Calculated properties

HSE06 ΔSCF on r²SCAN geometries gives the (Li<sub>Ga</sub> + Si<sub>Ga</sub>) complex in monoclinic gallium oxide (charge -1, on the Ga site with 4 O at 1.84 to 1.87 Å and the Ga site with 6 O at 1.94 to 2.07 Å, atom: O with 1 Si at 1.68 Å and 2 Ga at 2.05 to 2.22 Å, 1.7 Å from the defect) (remark: such values missed their lab check) a core-level O 1s binding-energy shift (relative to the same site in the perfect crystal) of 0.17 eV and a core-level O 1s binding-energy shift (relative to the mean over O's sites in the perfect crystal) of 0.27 eV. rev-vdW-DF2 gives the band of the symmetric C-H stretch of CH3 bonded to Si (3 modes per cell) at the reacting site before the step O-SiMe3* + MgCp2 → O-Mg(C5H5)* + Si(C5H5)Me3 (earlier: SiMe3(NMe2) binds at O-H and loses NMe2 as HNMe2) on α-cristobalite SiO2(101) with 4.9 single silanols per nm² (1.6 nm² cell) (remark: such values missed their lab check in r2SCAN+rVV10) a harmonic wavenumber (intensity-weighted mean) of 2931 cm-1. r²SCAN ΔSCF on r²SCAN+rVV10 geometries gives a C atom (in C11H24N3Zr; bonded to H, 2 C and Zr; one of 5 alike) of reacted ZrCp(NMe2)3 (turned into C11H24N3Zr (with H from the slab, on O)) on Si<sub>3</sub>N<sub>4</sub>(0001) (β phase, OH: 6.0 nm⁻², NH: 6.0 nm⁻²) (adsorption density 0.67 nm⁻²) (remark: its lab check passed, but had no case like this; the surface is metastable, as it has a lower form; other products may be lower) a core-level C 1s binding energy (from the vacuum level of the adsorbate-free surface, calibrated to one measured line) of 289.80 eV. rev-vdW-DF2//r²SCAN+rVV10 gives ZnEt2 adsorbed on bare tetragonal SrTiO3(001), TiO2-ended (0.83 intact molecules per nm²) (remark: not checked against measurements; the real surface's reconstruction is left out; at best metastable, as a reacted form is lower in r2SCAN+rVV10) an adsorption energy (negative if bound) of -1.22 eV. HSE06 gives the (Ge<sub>C</sub> + O<sub>C</sub>) complex in cubic carbon (C) (Fd-3m, #227) (charge -1, spin 1/2, about C1 symmetry, nucleus: C with 4 C at 1.53 to 1.55 Å, 2.32 Å from the atom with the most spin) an isotropic ¹³C hyperfine coupling a of 23.7 MHz, an axial ¹³C hyperfine coupling b (A∥ = a + 2b) of 2.18 MHz, a net spin on the atom (in its Voronoi cell) of 0.020 electrons, a net s spin on the atom (in its PAW sphere) of 0.003 electrons and a net p spin on the atom (in its PAW sphere) of 0.009 electrons. HSE06 + one-dimensional multiphonon theory predicts that the (Ga<sub>Si</sub> + Cr<sub>i</sub>) complex in silicon (Si) (total spin moment of 4 μB in the +1 charge state and 5 μB in the 0 charge state) (remark: the carrier changes its orbital on the way; from an extrapolated curve; other routes probably dominate; such values missed their lab check badly, and real capture can be far faster) has a direct multiphonon capture cross-section at 300 K (hole capture at charge 0) of 2.1e-16 cm², a direct multiphonon capture cross-section at 150 K (hole capture at charge 0) of 4.4e-17 cm², a direct multiphonon capture cross-section at 450 K (hole capture at charge 0) of 4.9e-16 cm², a direct multiphonon capture coefficient at 300 K (hole capture at charge 0) of 3.2e-09 cm³/s and an activation energy of the capture cross-section near 300 K (hole capture at charge 0) of 0.06 eV. HSE06 predicts that Be on Si's site next to Ti on Si's site in 4H-SiC (P63mc) (4H polytype, charge -1, spin 1/2, on the hexagonal site of Si and the quasi-cubic site of Si, about C1 symmetry, nucleus: Ti with 4 C at 1.95 to 2.06 Å, part of the defect, 4.42 Å from the atom with the most spin) (remark: transition-metal guests' couplings missed their lab check) has a principal ⁴⁷Ti hyperfine value (smallest in size) of 0.38 MHz, a principal ⁴⁷Ti hyperfine value (middle in size) of 0.45 MHz, a principal ⁴⁷Ti hyperfine value (largest in size) of -1.15 MHz and a core-polarization part of the isotropic ⁴⁷Ti hyperfine coupling of 0.71 MHz. ωB97M-V/SMD//B3LYP-D4 predicts that the aqueous cleavage of the Si-O bond of Si(NH2)2(OH)-OSiH3 (a cluster model of silicon oxynitride) by HF with HCl (3 further explicit waters, etchant at 1 mol/L, its parts already together, associative path) (remark: this method missed its lab check; in ωB97M-V/SMD it lies below a neighboring minimum, so is no barrier from that side) has a Gibbs energy of the second transition state relative to the separated reactants (H transfer, 25 °C) of -47.7 kJ/mol, a Gibbs energy of the fifth transition state relative to the separated reactants (H transfer, 25 °C) of -92.3 kJ/mol and a Gibbs energy of the sixth transition state relative to the separated reactants (H transfer, 25 °C) of -83.0 kJ/mol.